Computed values

compound; symmetry; system; functional; remark; result; experiment
Hf2Si3C5; P3m1, No. 156; +2% biaxial strain parallel to (11-20); PET-OMAD-S+D3(BJ) (machine-learned potential); -; "elastic strain energy 12.23 meV/atom; half-trace of the in-plane stress tensor (compression negative) 7.758 GPa"; -
NbW3S2Se6; Cm, No. 8; -; DFT-PBE; doubtful: it includes the strain energy of another functional's geometry; heat of formation -0.67 eV atom⁻¹; -
Pb3Si; P-6m2, No. 187; -; DFT (r2SCAN); -; density of states within about 0.2 eV of the Fermi energy 0.537 states/eV per atom; -
CaMgCl4; C2/m, No. 12; uniaxial ε_[010] = +2%, ε⊥ = 0; PBE+D3; -; "elastic strain energy 1.634 meV/atom; σ_uniaxial (tensile > 0) 1.019 GPa"; -
GaAlS3; Cc, No. 9; +0.75% biaxial strain parallel to (001); DFT-PBE; -; orientationally averaged effective hole mass (harmonic average) 1.474 m_e; -
GaB5As6; Pmm2; -; HSE06@PBE; -; computed band gap Eg 1.04 eV; -
KBaZrNbO6; F-43m; -; MACE-MPA-0 (machine-learned potential); -; bulk modulus K 155 GPa; -
PtCo3SiS2; R-3m, No. 166; -; DFT-PBEsol; -; "density of states within about 0.2 eV of the Fermi energy 0.806 states/eV per atom; electron spin polarization in an energy window around EF 1.02 %; largest local magnetic moment (spin contribution) 0.690 μB"; -
Li2VSe2; Fmm2; +1% biaxial strain in the (001) plane; PET-OMat-S (machine-learned potential); -; average volume per atom 20.9 Å3/atom; -
6H-ZnS; P63mc, No. 186; -; DFT-PBE; -; bulk modulus K 69 GPa; ZnS (zincblende, F-43m): bulk modulus = 76 GPa
Li2GaAlO4; P-3m1, No. 164; -; DFT-PBEsol; without LO-TO splitting; highest phonon wavenumber at q = 0 (without LO–TO splitting) 961 cm⁻¹; -
Sc5InN6; Cmmm, No. 65; -1% biaxial strain parallel to (100); AM05; doubtful: the gap is so narrow that the bands may be inverted; average electron effective mass 0.25 m_e; -